O1-NiO<sub>2</sub>
functional: rev-vdW-DF2
lowest optical phonon at the zone centre (negative if imaginary): 488.3 cm⁻¹
mean lattice thermal conductivity at 300 K: 195.8 W/(m K)
lattice thermal conductivity across the c axis at 300 K: 292.2 W/(m K)
lattice thermal conductivity along the c axis at 300 K: 2.859 W/(m K)
mean lattice thermal conductivity at 300 K with a single isotope of each element: 230.0 W/(m K)

MgLaCu2 in Fm-3m
functional: DFT (PBEsol)
lowest optical phonon at the zone centre (negative if imaginary): 58.94 cm⁻¹

hcp Au in P63/mmc
functional: r2SCAN meta-GGA
lowest optical phonon at the zone centre (negative if imaginary): 33.76 cm⁻¹

RaGa<sub>2</sub>Br<sub>6</sub> in No. 146
functional: r²SCAN+D3(BJ)
lowest optical phonon at the zone centre (negative if imaginary): 23.11 cm⁻¹

BaGaBO<sub>3</sub>F<sub>2</sub> in No. 176
functional: DFT (PBEsol)
lowest optical phonon at the zone centre (negative if imaginary): 72.75 cm⁻¹
mean lattice thermal conductivity at 300 K: 1.764 W/(m K)
lattice thermal conductivity across the c axis at 300 K: 1.742 W/(m K)
lattice thermal conductivity along the c axis at 300 K: 1.807 W/(m K)
mean lattice thermal conductivity at 300 K with a single isotope of each element: 1.781 W/(m K)

In<sub>5</sub>Ga<sub>2</sub>Sb<sub>3</sub>As<sub>4</sub> in No. 160, uniaxial [0001] strain of -1.2%
functional: r2SCAN meta-GGA
lowest optical phonon at the zone centre (negative if imaginary): 23.08 cm⁻¹

chalcopyrite AgInSe<sub>2</sub>, (110)-plane biaxial strain: +1.5%, cell clamped out of plane
functional: PET-OMat-S (machine-learned potential)
lowest optical phonon at the zone centre (negative if imaginary): 30.96 cm⁻¹

ZnCd<sub>3</sub>SSe<sub>2</sub>Te in No. 8
functional: DFT (PBEsol)
lowest optical phonon at the zone centre (negative if imaginary): 31.34 cm⁻¹

rhombohedral Se in No. 148, at 4 GPa
functional: rVV10
lowest optical phonon at the zone centre (negative if imaginary): 95.00 cm⁻¹

Sr<sub>2</sub>MnO<sub>3</sub> in No. 71, +1% axial strain along [010] at fixed cross-section
functional: rigid-ion Morse (force field)
remark: doubtful: it relaxed to a cell whose proportions differ from the given one's by over 8%
lowest optical phonon at the zone centre (negative if imaginary): -33.87 cm⁻¹

Ba<sub>3</sub>O<sub>2</sub>Se in No. 164
functional: r2SCAN meta-GGA
lowest optical phonon at the zone centre (negative if imaginary): 43.42 cm⁻¹

Be<sub>6</sub>S<sub>5</sub>O in No. 157, under biaxial strain of -0.8% in the (0001) plane
functional: r2SCAN meta-GGA
lowest optical phonon at the zone centre (negative if imaginary): 182.4 cm⁻¹
mean electronic relative permittivity: 4.899
long-wavelength refractive index (mean over directions): 2.213
birefringence (extraordinary less ordinary index): 0.021

SrCd<sub>2</sub>SnSi in No. 107
functional: DFT (PBEsol)
lowest optical phonon at the zone centre (negative if imaginary): -37.76 cm⁻¹

Li<sub>2</sub>InGaTe<sub>4</sub> in No. 82
functional: DFT (PBEsol)
lowest optical phonon at the zone centre (negative if imaginary): 40.49 cm⁻¹
mean electronic relative permittivity: 7.461
long-wavelength refractive index (mean over directions): 2.732

Sr3Ti2ZrO9 in P-3m1, +2.4% biaxial strain in the (0001) plane
functional: DFT (PBEsol)
lowest optical phonon at the zone centre (negative if imaginary): -101.4 cm⁻¹
mean electronic relative permittivity: 5.689
long-wavelength refractive index (mean over directions): 2.385
birefringence (extraordinary less ordinary index): -0.036

Ga<sub>5</sub>N<sub>3</sub>P<sub>2</sub> in No. 160
functional: PET-MAD-S 1.6 (machine-learned potential)
lowest optical phonon at the zone centre (negative if imaginary): 64.97 cm⁻¹

AlZr<sub>2</sub>Sn in No. 139
functional: DFT (PBEsol)
lowest optical phonon at the zone centre (negative if imaginary): 125.9 cm⁻¹

Sr<sub>2</sub>Li<sub>2</sub>CoO<sub>2</sub>S<sub>2</sub> in No. 139
functional: DFT (PBEsol)
lowest optical phonon at the zone centre (negative if imaginary): 100.3 cm⁻¹

chalcopyrite AgGaTe<sub>2</sub>
functional: optB88-vdW
remark: doubtful: the pseudopotential, basis or grid may have caused an error
lowest optical phonon at the zone centre (negative if imaginary): 33.12 cm⁻¹

NbIrCo<sub>2</sub> in No. 123, under biaxial strain of -1.6% in the (110) plane
functional: HSEsol
lowest optical phonon at the zone centre (negative if imaginary): 170.8 cm⁻¹

Mg<sub>2</sub>ScSn in No. 123, at 6 GPa
functional: DFT-LDA
lowest optical phonon at the zone centre (negative if imaginary): 165.2 cm⁻¹

Sc<sub>2</sub>InGaO<sub>6</sub> in No. 164, uniaxial [0001] strain of -3%
functional: HSE06 hybrid DFT
lowest optical phonon at the zone centre (negative if imaginary): 70.04 cm⁻¹

Cu3Au-type PtNi<sub>3</sub>, under biaxial strain of +0.5% in the (001) plane
functional: PET-OMat-S (machine-learned potential)
lowest optical phonon at the zone centre (negative if imaginary): 150.6 cm⁻¹

TaW3Ni2 in Fmm2
functional: SevenNet-l3i5 (machine-learned potential)
lowest optical phonon at the zone centre (negative if imaginary): 88.13 cm⁻¹

HfZn<sub>5</sub> in No. 65
functional: PET-MAD-S 1.6 (machine-learned potential)
lowest optical phonon at the zone centre (negative if imaginary): 84.86 cm⁻¹

monoclinic MgWO<sub>4</sub>, (001)-plane biaxial strain: +2%, cell clamped out of plane
functional: DFT (PBEsol)
lowest optical phonon at the zone centre (negative if imaginary): 87.54 cm⁻¹

HgMg<sub>3</sub>Se<sub>3</sub>Te in No. 156, under biaxial strain of +1.2% in the (11-20) plane
functional: PET-OMat-S+D3(BJ) (machine-learned potential)
lowest optical phonon at the zone centre (negative if imaginary): 22.28 cm⁻¹

alpha-PbO in No. 129
functional: rVV10
lowest optical phonon at the zone centre (negative if imaginary): 81.26 cm⁻¹

W<sub>2</sub>TiMoSe<sub>8</sub> in No. 156
functional: r²SCAN+rVV10
lowest optical phonon at the zone centre (negative if imaginary): 15.17 cm⁻¹

Si6CSn2Ge3 in C2, +1.6% biaxial strain in the (001) plane, other dimensions held
functional: SevenNet-0 (machine-learned potential)
lowest optical phonon at the zone centre (negative if imaginary): 70.76 cm⁻¹

MgCd2ZnSe4 in Pm
functional: DFT (PBEsol)
lowest optical phonon at the zone centre (negative if imaginary): 32.53 cm⁻¹

Ag8SF6 in R-3
functional: PET-MAD-S 1.6 (machine-learned potential)
lowest optical phonon at the zone centre (negative if imaginary): 14.58 cm⁻¹